At the LDA level, orthorhombic MoNbZr₂N₄ (Pmm2) shows a lattice parameter a of 3.003 angstrom, a lattice parameter b of 5.464 angstrom and a cell length c of 5.212 angstrom. According to PET-OMat-S (machine-learned potential), orthorhombic Ni₂GeSi (Pmn2₁) (remark: without LO-TO splitting) has a top zone-centre optical mode of 383 1/cm.